Simulation summary

We ran r²SCAN on a hydrogen–hydrogen defect pair (H_i–H_i) in rhombohedral perovskite lanthanum aluminate (charge 0, Ci symmetry, local vibrational mode: the highest of 5, mainly a stretch of H-H) and found that its single-mode anharmonic fundamental ν01 is 3685 cm⁻¹, its first overtone ν02 (anharmonic) is 7099 cm⁻¹, its anharmonic fundamental ν01 of the doubly deuterated isotopologue (both H → D) is 2664 cm⁻¹, its anharmonic H/D frequency ratio is 1.384 and its relative anharmonic correction to the harmonic frequency is -6.8 %.